Simulation summary

At the ωB97M-V/SMD//B3LYP-D4 level, the first transition state in the aqueous cleavage of the Si-O bond of Si(OH)2F-OH by HF with H3O⁺ (3 further explicit waters, etchant at 1 mol/L, its parts already together, associative path; at this point: Si-F forms and H transfer) shows a Si-O Wiberg bond order (bond to the leaving group) of 0.77, a q_IAO(central Si) of 1.98 e, a q_IAO(leaving O) of -0.90 e and a Wiberg bond order of the Si–F bond being formed of 0.19.
At the rev-vdW-DF2 on r2SCAN+rVV10 geometries level, the reaction Si-O + HBr → Si-Br + H-O of one molecule with one Si-O bond in amorphous SiO2 (at one 1.63 Å bond picked for a low transition state, with the attacked Si bonded to 4 O, and the leaving O to 2 Si at an angle of 122° to the bond) (remark: barely checked against measurements; a learned potential made the glass; probably about 0.2 eV too low, to judge by coupled cluster on molecules) shows a TS energy (relative to the isolated molecule and bare glass) of 0.67 eV and an activation energy relative to the molecule's lowest-energy state next to the bond of 1.17 eV.
At the PBE0-D3(BJ)/SMD//B3LYP-D4 level, Sn–O bond cleavage in Sn(OH)3-OSn(OH)3 (SnO2 cluster model) by HF2⁻ and NH4⁺ in aqueous solution (3 further explicit waters, etchant at 1 mol/L, its parts already together, a path on which the metal first binds the new group) (remark: this method missed its lab check; includes the metal's uptake of water; the metal may hold too few waters; forms with a further bridge, which can be much lower, were left out) shows a Gibbs energy ΔG of the post-reactive complex relative to the reactants at infinite separation (25 °C) of -83.1 kJ mol⁻¹.
According to r2SCAN + harmonic transition-state theory, an O vacancy near the interface in HfO2/SiO2/Si(001) (2.6 Å into the amorphous SiO2 from interface 1, the upper (001) face of Si against SiO2, total charge 0, reaction: among the atoms of Si-Si + HF, a step that breaks F-H and forms Hf-O, O-Hf, Si-H and Si-F) (remark: one path at one site in one model; a more direct path may be much lower; the reactants have a lower arrangement; only H's modes are counted; no tunnelling; not checked against measurements) has a hydrogen-to-deuterium isotope effect on the forward reaction rate at 125 °C of 3.7 and a hydrogen-to-deuterium isotope effect on the forward reaction rate at 400 °C of 2.2.
At the r2SCAN (VASP) level, Bi on As's site at the coherent twin boundary on (111) in GaAs in F-43m (a rotation twin, charge 0) shows a relaxation volume Ω_rel in the bulk-like region distant from the fault of 15.4 Å3.
According to r2SCAN-D4//ωB97X-D3(BJ), gaseous TiCl3(OiPr) (name: trichloro(isopropoxo)titanium) (remark: not checked against measurements; the ion is at best metastable) has an ionization energy (adiabatic) of 9.86 eV.
According to rev-vdW-DF2, the band of the Si-H stretch of SiH bonded to three Si (3 modes per cell) at the reacting site before the step Si-H* + SiMe3(NMe2) → Si-SiMe3* + HNMe2 on Si(110), with one H on each top Si atom (1.3 nm² cell) (remark: not checked against measurements) has an infrared intensity I⊥ (per cell, field perpendicular to the surface plane) of 28 km/mol.
At the r2SCAN on r2SCAN+rVV10 geometries level, a surface Zr atom (bonded to 6 O, and to O of the adsorbate; 1.6 Å below the adsorbate-free surface's top heavy atom; one of 2 alike) beside intact adsorbed HCOOH on hydroxylated monoclinic ZrO2(-111), with 4.5 bridging OH per nm² (coverage 0.75 per nm²) (remark: at best metastable, as a reacted form is lower; a bond of the surface opens) shows a Bader atomic charge q(Zr) in the electronic ground state of 2.63 e and a Bader charge on Zr in the core-hole state, including the charge of the hole of 2.67 e.
According to RPBE//rev-vdW-DF2, cleavage of chlorine from surface-bound AlBr2Cl, with AlBr2 and Cl both staying adsorbed, on Al3Ti(110) terminated by aluminum has an intrinsic activation energy of the surface step, from the adsorbed reactant of 0.19 eV and a transition-state energy referenced to the vapor-phase reactant of -1.06 eV.
According to B2GP-PLYP-D3(BJ)//ωB97X-D3(BJ), the gas-phase DEA reaction CCl3O + e⁻ → COCl2⁻ + Cl (parent molecule: trichloromethoxy radical) (remark: not checked against measurements) has a reaction threshold energy from thermochemistry at 0 K of -2.08 eV.
According to r2SCAN meta-GGA, polar orthorhombic ZrO2 (space group 29) with a cation-site Ti fraction of 3.12% (stress-free, one quasi-random Zr31TiO64 cell, single domain, axis 1 the long one and 3 along the polarization as counted from fluorite) (remark: not checked against measurements) has a piezoelectric modulus d33 of -2.3 pm/V, a piezoelectric modulus d31 of -6.7 pm/V, a piezoelectric modulus d32 of -3.4 pm/V, a piezoelectric modulus d15 of -5.9 pm/V, a piezoelectric modulus d24 of 8.0 pm/V and a d33,f piezo coefficient of a clamped thin film (c-axis direction) of -4.86 pm/V.
According to harmonic transition-state theory on rev-vdW-DF2, the reaction RhCl(CO)2* → Rh(CO)2* + Cl* on Rh(111) precovered with 6.0 H per nm² (1.01 nm² cell) (remark: this method missed its lab check on clean surfaces' barriers; may be too fast, as any rise to the separated fragments isn't counted) has a log10 of the forward rate constant in s⁻¹ at 200 °C of 12.0, a log10 of the forward rate constant in s⁻¹ at 300 °C of 12.0, a log10 of the forward rate constant in s⁻¹ at 400 °C of 12.0 and a decadic logarithm of the reactive sticking coefficient at 300 °C in the absence of blocking by the layer of 0.0.
At the r2SCAN with semicore states level, an In atom (bonded to 5 O at 2.08 to 2.21 Å) in a-InGaZnO4 cooled at a rate of 3 × 10¹² K/s (defect-free, quenched sample 8) (remark: such values missed their lab check, which had only other elements; a learned potential made the glass) shows a QCC C_Q for In-115 of 111 MHz.
At the HSE06 hybrid DFT level, Ga(i) in β-Ga2O3 (net spin 0 μB at charge +3 and 1 μB at charge +2) (remark: one charge is never the lowest (negative U); the host also self-traps holes; such values missed their lab check) shows an emission FWHM at 0 K for hole capture in charge state +2 of 0.62 eV.
According to r2SCAN+rVV10//rev-vdW-DF2, the reaction N2* → 2 N* on Si/Ti-terminated C54-TiSi2(131) (axes a < b < c) (remark: the same calculation in rev-vdW-DF2 missed its lab check) has an intrinsic activation energy of the surface step, from the adsorbed reactant of 0.65 eV and a transition-state energy referenced to the vapor-phase reactant of -0.14 eV.
At the a mean-field microkinetic model on r2SCAN+rVV10//rev-vdW-DF2 (worse than guessing on published processes) level, Cu(111) surface under thermal ALD of Cu with [CuCl]3 and N2H4 supplied in turn (doses: 10 Pa for 2 s then 100 Pa for 10 s, with 5 s purges) (remark: this model missed its lab check; growth may be false or begin too cold, as the functionals may put it too far downhill; no growth of Cu; that may be false, as this functional puts deposition too far uphill) shows a net growth per cycle of copper at a deposition temperature of 100 °C of 0.00 atoms/nm² and a net growth per cycle of copper at a deposition temperature of 200 °C of 0.0057 atoms/nm².
According to ωB97M-V/SMD//B3LYP-D4 with no outer waters, aqueous [TeCl3(OH)(H2O)] (distorted square pyramidal, singlet) has a lowest Wiberg index of any tellurium–chlorine bond of 0.52, a max. WBI(Te–Cl) of 0.72, a bond order between tellurium and coordinated OH⁻ from Wiberg analysis of 0.79 and a Wiberg index of the tellurium–water bond of 0.19.
According to scalar-relativistic r2SCAN, a single gas-phase pair of neutral Sn and Hf atoms (lowest electronic state found, spin-unrestricted) has an expectation value of S² at a separation of 1.5 Å of 2.02, an expectation value of S² at a separation of 1.6 Å of 0.71, an expectation value of S² at a separation of 1.8 Å of 0.32, an expectation value of S² at a separation of 2 Å of 0.00, an expectation value of S² at a separation of 2.2 Å of 0.00 and an expectation value of S² at a separation of 2.4 Å of 0.00.
According to r2SCAN meta-GGA, the Σ29 (423)[11-2] symmetric tilt grain boundary in bcc Ta (remark: not checked against measurements) has a work of separation of 4.45 J/m².
At the r2SCAN-D4//rev-vdW-DF2 level, solid Al(C2H6Te)Cl3 (C2H6Te has SMILES C[Te]C) (molecular crystal, space group Pbcm, 4 formula units per primitive cell) (remark: the same calculation in rev-vdW-DF2 missed its lab check on differences between like compounds; melting and decomposition are ignored; this method overstates metal-organics' vapor pressures, on average over tenfold) shows a decimal logarithm of the saturated vapour pressure in Pa at 25 °C of 0.4, a decimal logarithm of the saturated vapour pressure in Pa at 50 °C of 1.6, a decimal logarithm of the saturated vapour pressure in Pa at 100 °C of 3.5, a decimal logarithm of the saturated vapour pressure in Pa at 150 °C of 5.0 and a sublimation point at 1 Torr of 336 K.
According to r2SCAN+rVV10, the reaction thiophene → C4H3S* + H* (by C-H scission) on clean (0001) facet of Ru (1.01 nm² cell) (remark: not checked against measurements) has a reaction energy with the products still adsorbed, referenced to the separated reactants of -2.74 eV.
At the r2SCAN+rVV10 level, an isolated slab with 5 metal-atom layers built from bulk non-polar Pbcn HfO2 in the (111) orientation (indexed on a 4.9 × 5.7 × 5.2 Å cell, in-plane lattice relaxed, with areas as cut, bare) (remark: not checked against measurements; the film left that phase as it relaxed, and what it became depends on the search) shows an average cation Bader charge in cation layer 1 from the surface (averaged over both surfaces) of 2.62 e, an average cation Bader charge in cation layer 2 from the surface (averaged over both surfaces) of 2.65 e and an average cation Bader charge in cation layer 3 from the surface (averaged over both surfaces) of 2.65 e.
According to DFT-LDA, perovskite BaTiO3 with 1 Y for Ti and 1 F for O in 8 formula units (lowest arrangement found, stress-free, space group P1, pseudocubic axes a ≤ b ≤ c) (remark: not checked against measurements; includes local shifts around the defects) has an average polar displacement of Ti along a of 0.099 angstrom, an average Ti polar off-centering along b of 0.040 angstrom and a mean polar off-centring of titanium along the c axis of 0.060 angstrom.
At the ωB97M-V/C-PCM//B3LYP-D4 level, H3O⁺-assisted hydrolysis of Si(CH3)(NH2)2–NHSiH3 (a cluster mimicking SiCN) at the Si–N bond in water (3 further explicit waters, etchant at 1 mol/L, associative path) (remark: this method missed its lab check; in ωB97M-V/SMD it lies below a neighboring minimum, so is no barrier from that side) shows a Gibbs free energy change from the isolated reactants to the second transition state (hydrogen transfer) at 25 °C of -9.2 kJ mol⁻¹.